hydroxylated α-Al2O3(0001) slab bearing 15.3 bridging OH per square nanometer of surface, band of the symmetric C-H stretch of CH3 bonded to N (2 modes per cell) at the reacting site after the step O-H* + SiMe2(NMe2)2 → O-SiMe2(NMe2)* + HNMe2, computational cell 1.4 nm² in area; rev-vdW-DF2 (remark: such values missed their lab check in r2SCAN+rVV10; the product may have lower forms); mean harmonic wavenumber weighted by IR intensity 2859 cm⁻¹